Simulation summary

Formula & Space group & Case & Functional & Density of electronic states g(E) within roughly 0.4 eV on either side of the Fermi level [states/eV per atom] \\
\hline
triclinic CaPdZn11 & P-1 & aluminum at the zinc position (next to 1 Ca, 1 Pd and 12 Zn), sublattice concentration 1/22 & WC & 0.314 \\